Simulation summary

According to transition-state theory on r²SCAN+rVV10 (no better than guessing on published processes), the initial uptake of MoCl5 after the inhibitor 3-hexyne (100 Pa; a layer with a one-molecule gap in each cell wherever it stays) on OH-terminated amorphous MoO3 (4.1 groups/nm², a model for natively oxidized Mo) relative to OH-terminated amorphous SiO2 (4.1 groups/nm²) (under 10 Pa of precursor) (remark: this method missed its lab check on sticking probabilities; first steps on ideal surfaces, not a film's selectivity; one patch of a glass that a learned potential made; the slab has a lower form; this approach missed its lab check on selectivity; uptake on SiO2 may be too low; uptake on oxidised Mo is rough) has a log10(rate on oxidised Mo / rate on SiO2) at 250 °C of 0.0 and a log10(rate on oxidised Mo / rate on SiO2) at 400 °C of 0.1. At the r²SCAN on r²SCAN+rVV10 geometries level, a C atom (bonded to 3 H and C) of intact adsorbed BuOH on dried a-SiO2 with strained, exposed Si atoms and 1.4 free OH groups per nm² (at a coverage of 0.69/nm²) (remark: one small patch, and a learned potential made the glass; the surface is metastable, as it has a lower form) shows a ground-state q_Bader(C) of 0.02 e, a final-state Bader charge of C, including the core-hole charge of -1.07 e and a core-hole-induced increase in the adsorbate's Bader electron count (overestimates CT) of 0.05.